We ran DFT-r2SCAN on an O atom (bonded to 3 In and 1 Zn; 3.53 Å from the defect) at an O vacancy (charge 0; the missing O was bonded to 1 In and 2 Ga; nearest metals Ga at 1.6 Å, Ga at 1.8 Å, In at 2.3 Å, Zn at 2.9 Å and Zn at 3.0 Å) in glassy InGaZnO4 (remark: not checked against measurements; a learned potential made the glass; with the core hole its sign may differ) and found that its O 1s XPS binding energy shift (initial-state approximation) referenced to the mean of all O sites in the defect-free film is -0.29 eV and its initial-state contribution to the O 1s binding energy shift, referenced to the same atom with no defect present is -0.01 eV.